The recoil ejection of AlBr2 from the surface of (111)-oriented aluminum with 4.8 × 10¹⁴ bromine atoms/cm² added to its bare surface (Al at z_top − 0.98 Å (z_top = highest atom), AlBr₂ kicked as one unit along the outward normal, bonded to the surface via 1 Al-Al and 1 Al-Br, A = 0.83 nm², T = 0 K) was studied in PBEsol on r2SCAN geometries (remark: the same calculation in r2SCAN missed its lab check on differences between elements' cohesive energies), where its frozen-atom removal energy (to take neutral AlBr2 far away with every atom frozen) equals 2.69 eV.